Within HSE06 ΔSCF, a Si atom (bonded to 2 O at 1.60 to 1.62 Å, 1 N at 1.72 Å and 1 Si at 2.39 Å; bonded to the added N; 0.6 Å into the Si from the interface) at a regular Si-Si bond with added H and NH2 (charge 0; 0.4 Å into the Si from the interface) in a stack of SiO2/Si(001) (model 2) (remark: atoms' shifts narrowly missed their lab check; one small model of the interface; the frozen core made Si's shifts 12% too large in test molecules) is found to have a defect-induced shift in the Si 2p binding energy of the same atom of 0.38 eV.
Within r2SCAN ΔSCF on HSE06 geometries, a Si atom (bonded to 1 O at 1.65 Å and 3 C at 1.84 to 1.90 Å; 0.8 Å into the 4H-SiC from the interface) in a stack of SiO2 on (11-20)-oriented SiC (4H polytype) (remark: atoms' shifts narrowly missed their lab check; one small model of the interface; the frozen core made Si's shifts 12% too large in test molecules) is found to have a Si 2p core-electron binding energy shift (ΔCEBE), with the 4H-SiC interior average set to zero of 0.60 eV.